## ordered Hf0.5Zr0.5O2 [P21], Zr-site Sr, an ordered alloy
DD-RSH-CAM results
remark: this charge state isn't settled
nearest-neighbour Sr–O distance, charge state +2: 2.37 Å
Δr(Sr) from the lattice site, q = +2: 0.53 Å